Compound & Case & Method & Remark & Smallest pseudocubic lattice constant [angstrom] & Intermediate-length cell edge in the pseudocubic setting [angstrom] & Longest pseudocubic lattice parameter [angstrom] \\
\hline
Mg/Ta co-doped tetragonal ZrO$_2$ (P42/nmc) with 6.25% Mg and 12.5% Ta on the cation sites & zero external stress, random alloy modelled by one Zr$_{26}$Ta$_4$Mg$_2$O$_{64}$ SQS & r²SCAN+rVV10 & not checked against measurements & 5.054 & 5.067 & 5.201 \\
Ti-doped antipolar orthorhombic Pbca ZrO$_2$ with 12.5% of the cation sites occupied by Ti & film constrained in plane to the (001) net of the polar phase, biaxially strained by +2%, own lowest-energy orientation, alloy modeled by one Zr$_{28}$Ti$_4$O$_{64}$ SQS & r²SCAN+rVV10 & not checked against measurements & 4.904 & 5.117 & 5.365 \\
polar o-Hf$_{0.5}$Zr$_{0.5}$O$_2$ with 12.5% of the cations replaced by Y and 3.12% of the O sites left vacant as compensation & film constrained in plane to the (111) net of the polar phase, biaxially strained by -2%, own lowest-energy orientation, alloy modeled by one Hf$_{14}$Zr$_{14}$Y$_4$O$_{62}$ SQS & r2SCAN meta-GGA & not checked against measurements & 5.078 & 5.115 & 5.223 \\
ZrO$_2$ in the tetragonal P42/nmc structure with Tm replacing 6.25% of the cations, charge-balanced by vacancies on 1.56% of the O sites & zero external stress, random alloy modelled by one Zr$_{30}$Tm$_2$O$_{63}$ SQS & DFT (PBEsol) & not checked against measurements & 5.081 & 5.087 & 5.157 \\
monoclinic P21/c Hf$_{0.75}$Zr$_{0.25}$O$_2$ with 6.25% cation-site Al doping and 1.56% of O sites vacant for charge compensation & zero external stress, random alloy modelled by one Hf$_{23}$Zr$_7$Al$_2$O$_{63}$ SQS & HSE06 hybrid DFT & not checked against measurements & 5.127 & 5.142 & 5.304 \\
tin-doped o-HfO$_2$ (Pbcn), dopant content 6.25% of cation sites & film constrained in plane to the (001) net of the polar phase, biaxially strained by 0%, own lowest-energy orientation, alloy modeled by one Hf$_{30}$Sn$_2$O$_{64}$ SQS & DFT-LDA & not checked against measurements & 4.977 & 5.186 & 5.556 \\
Sc-doped antipolar orthorhombic Pbca HfO$_2$ with 6.25% Sc on the cation sites and 1.56% charge-compensating O vacancies on the O sites & film constrained in plane to the (001) net of the polar phase, biaxially strained by +2%, own lowest-energy orientation, alloy modeled by one Hf$_{30}$Sc$_2$O$_{63}$ SQS & DFT (PBEsol) & not checked against measurements & 4.920 & 5.118 & 5.326 \\
Sn-doped antipolar orthorhombic Pbca Hf$_{0.5}$Zr$_{0.5}$O$_2$ with 6.25% of the cation sites occupied by Sn & film constrained in plane to the (001) net of the polar phase, biaxially strained by -2%, own lowest-energy orientation, alloy modeled by one Hf$_{15}$Zr$_{15}$Sn$_2$O$_{64}$ SQS & DFT-LDA & not checked against measurements & 4.896 & 5.097 & 5.196 \\
monoclinic P21/c HfO$_2$ with 18.8% cation-site Pr doping and 4.69% of O sites vacant for charge compensation & zero external stress, random alloy modelled by one Hf$_{26}$Pr$_6$O$_{61}$ SQS & DFT (PBEsol) & not checked against measurements & 5.198 & 5.243 & 5.328 \\
(Sr,W)-codoped HfO$_2$ in the non-polar Pbcn phase, with Sr on 6.25% and W on 6.25% of cation sites & zero external stress, random alloy modelled by one Hf$_{28}$Sr$_2$W$_2$O$_{64}$ SQS & DFT (PBEsol) & not checked against measurements & 4.978 & 5.162 & 5.631 \\
polar o-HfO$_2$ with 6.25% of the cations replaced by Y and 1.56% of the O sites left vacant as compensation & film constrained in plane to the (001) net of the polar phase, biaxially strained by +3%, own lowest-energy orientation, alloy modeled by one Hf$_{30}$Y$_2$O$_{63}$ SQS & r²SCAN+rVV10 & not checked against measurements & 4.948 & 5.185 & 5.402 \\
Sr/W co-doped tetragonal Hf$_{0.5}$Zr$_{0.5}$O$_2$ (P42/nmc) with 3.12% Sr and 3.12% W on the cation sites & zero external stress, random alloy modelled by one Hf$_{15}$Zr$_{15}$SrWO$_{64}$ SQS & r²SCAN+rVV10 & not checked against measurements & 5.078 & 5.092 & 5.204 \\
Sr,Ta co-doped antipolar orthorhombic Pbca HfO$_2$ with 6.25% Sr and 12.5% Ta on the cation sites & zero external stress, random alloy modelled by one Hf$_{26}$Ta$_4$Sr$_2$O$_{64}$ SQS & DFT (PBEsol) & not checked against measurements & 5.009 & 5.065 & 5.234 \\
Sr/W co-doped tetragonal Hf$_{0.5}$Zr$_{0.5}$O$_2$ (P42/nmc) with 6.25% Sr and 6.25% W on the cation sites & zero external stress, random alloy modelled by one Hf$_{14}$Zr$_{14}$Sr$_2$W$_2$O$_{64}$ SQS & DFT (PBEsol) & not checked against measurements; the tetragonal cell is distorted, and is tetragonal only on average & 5.092 & 5.096 & 5.243 \\
polar o-Hf$_{0.5}$Zr$_{0.5}$O$_2$ with 6.25% of the cations replaced by Sr and 3.12% of the O sites left vacant as compensation & film constrained in plane to the (111) net of the polar phase, biaxially strained by -2%, own lowest-energy orientation, alloy modeled by one Hf$_{15}$Zr$_{15}$Sr$_2$O$_{62}$ SQS & r2SCAN meta-GGA & not checked against measurements & 5.035 & 5.108 & 5.248 \\
HfO$_2$ (polar orthorhombic, No. 29) doped with La and Ta on 6.25% and 6.25% of the cation sites respectively & film constrained in plane to the (001) net of the polar phase, biaxially strained by 0%, own lowest-energy orientation, alloy modeled by one Hf$_{28}$La$_2$Ta$_2$O$_{64}$ SQS & r2SCAN meta-GGA & not checked against measurements & 5.070 & 5.096 & 5.274 \\